First-principles data

Crystal & Space group & Case & Functional & Computed max. energy gap near E$_F$ [eV] & Computed occupied-unoccupied gap [eV] \\
\hline
Ga$_4$Al$_3$As$_7$ & Imm2 & phosphorus substituting for arsenic (site 4 of 7), site fraction 1/14 & GW (G0W0 from PBEsol) & 1.742 & 1.742 \\